When a tellurium-for-bromine substitution in Ac2PH2Br in P-3m1 (1 of 4 replaced) is calculated with HSE06, the energy of substitution is 2.15 eV.
When a platinum-for-silicon substitution in Zn2SiO4 in I-42d (1 of 4 replaced) is calculated with r2SCAN, the theoretical widest DOS gap near the Fermi level EF is 1.054 eV and the theoretical gap between the highest occupied and lowest unoccupied levels is 1.054 eV. In experiments on undoped Zn2SiO4 (willemite, R-3), the band gap is 5.4 eV.